Simulation summary

Formula & Symmetry & System & Theory & Remark & Result & expt. \\
\hline
gallium sesquisulfide & R$\bar{3}$m, No. 166 & - & HSE06+D3(BJ) & - & calculated direct band gap 1.447 eV & Ga2S3 (Cc): band gap = 3.2 eV \\
ZnAu$_2$SiS$_2$Te$_2$ & C2, No. 5 & - & HSE12s & - & E$_{onset}$ (α = 10 μm⁻¹) 2.557 eV; spectral reflectance at 589 nm 28.96 %; index of refraction n for 589 nm light 3.330; extinction coefficient at 589 nm 0.002; index of refraction n for 193 nm light 1.855; extinction coefficient at 193 nm 1.952 & - \\
AgAu$_6$Nb & C2/m, No. 12 & - & optPBE-vdW & - & DOS within ~0.2 eV of E$_F$ 0.490 states/eV per atom & - \\
delafossite CuScO$_2$ & R$\bar{3}$m, No. 166 & - & GLLB-SC & - & effective mass of electrons 0.74 mₑ & - \\
TiNb3Se8 & P-3m1 & on the lattice of TiNb3S8 & rev-vdW-DF2 & - & spectral reflectance at 589 nm 33.68 %; index of refraction n for 589 nm light 2.598; extinction coefficient at 589 nm 1.650; index of refraction n for 193 nm light 1.625; extinction coefficient at 193 nm 2.053 & - \\
Sn$_3$CdO$_4$ & P4mm, No. 99 & in the MgSn$_3$O$_4$ lattice & rev-vdW-DF2 & - & DOS within ~0.4 eV of E$_F$ 0.141 states/eV per atom & - \\
PdPbCl6 & R-3m & - & BEEF-vdW & doubtful: it relaxed to a cell whose proportions differ from the given one's by over 8% & atomic volume 30.5 A^3/atom & - \\
CdZnMg$_4$O$_6$ & C2, No. 5 & +2% uniaxial strain parallel to [010] & DFT-PBEsol & - & calculated direct band gap 2.248 eV & - \\
V$_2$WS$_2$Se$_4$ & P3m1, No. 156 & spins antiparallel between neighbouring (11$\bar{2}$0) planes & r²SCAN+D3(BJ) & - & DOS within ~0.4 eV of E$_F$ 0.332 states/eV per atom; largest atomic spin magnetic moment 0.489 Bohr magnetons & - \\
Sn$_2$Ni$_2$VY & R3m, No. 160 & - & DFT-r2SCAN & - & m$_h$* (harmonic average over directions) 1.105 mₑ & - \\
Mo15Sn2Se19 & R-3c & -3% biaxial strain in the (0001) plane & r²SCAN+rVV10 & - & atomic volume 21.2 A^3/atom & - \\
CaK$_2$H$_4$ & I4/mmm, No. 139 & - & DFT-PBEsol & - & E$_{form}$ -0.34 eV atom⁻¹ & - \\
RhAl & P213 & - & DFT-r2SCAN & - & v$_L$ (polycrystal) 6.341 km/s; shear sound speed (polycrystalline) 3.389 km/s; Debye characteristic temperature from elastic data 470.7 K & - \\
Ru$_4$La$_2$GeSb$_3$ & P$\bar{4}$m2, No. 115 & - & DFT-PBEsol & doubtful & DOS within ~0.2 eV of E$_F$ 0.756 states/eV per atom & - \\
AlPt$_4$Nb$_2$Ti & R$\bar{3}$m, No. 166 & - & PET-OMat-S (machine-learned potential) & doubtful: the cell is unstable against strain in DFT & elastic stiffness coefficient c$_{11}$ 268.8 GPa; elastic stiffness coefficient c$_{12}$ 199.6 GPa; elastic stiffness coefficient c$_{13}$ 109.7 GPa; elastic stiffness coefficient c$_{33}$ 317.0 GPa; elastic stiffness coefficient c$_{44}$ 20.69 GPa & - \\
GeSb2Te4 & R3m & +2.25% shear strain between [1-100] and [0001] & rev-vdW-DF2 & - & E$_{strain}$ 0.682 meV per atom; shear stress σ$_s$ 0.323 GPa & - \\
Li2PtCl6 & Fm-3m & - & DFT-HSE06 & - & calculated band-gap energy 3.12 eV & - \\
CuTa$_2$Ti & P4mm, No. 99 & - & DFT (LDA) & - & DOS within ~0.2 eV of E$_F$ 0.987 states/eV per atom; ⟨v$_F$⟩ 3.522 10⁵ m/s & - \\
iridium diselenide & P4$_2$/mnm, No. 136 & - & DFT-r2SCAN & - & E$_{form}$ -0.11 eV atom⁻¹ & - \\
Pt$_2$NbIn & P4/mmm, No. 123 & - & SCAN+rVV10 & doubtful & ⟨v$_F$⟩ 4.465 10⁵ m/s & - \\
Pd2Co3Ni2 & R3m & - & SevenNet-0 (machine-learned potential) & - & arithmetic mean of the Voigt and Reuss shear moduli 59.96 GPa; E$_{VRH}$ 165.0 GPa; elastic stiffness coefficient c$_{11}$ 345.0 GPa; elastic stiffness coefficient c$_{12}$ 194.4 GPa; elastic stiffness coefficient c$_{13}$ 135.3 GPa; elastic stiffness coefficient c$_{33}$ 378.1 GPa & - \\
HfZrPt2Pd4 & P4/mmm & - & rev-vdW-DF2 & - & DOS within ~0.2 eV of E$_F$ 0.297 states/eV per atom & - \\
NaLi2LaBi2 & P-3m1 & - & DFT-r2SCAN & - & E$_{form}$ -0.87 eV atom⁻¹ & - \\
SnPtZn & F$\bar{4}$3m, No. 216 & - & SCAN+rVV10 & - & E$_{form}$ -0.57 eV atom⁻¹ & - \\